clean alpha-Al2O3 (0001), ordered monolayer of the phosphonic acid C10H6F17O3P (R-PO(OH)2 → RPO3H* + H*, R = 1H,1H,2H,2H-perfluorodecyl, H* on a surface anion), packing density 2.56 molecules/nm², 1 per supercell by BEEF-vdW on rev-vdW-DF2 geometries (remark: this kind of calculation missed its lab check; such changes were mostly too negative; protons moved, so the layer isn't quite the equation's product; includes a rearrangement of the surface) → change in work function on coating (the step in the vacuum level, with no band bending) 1.49 eV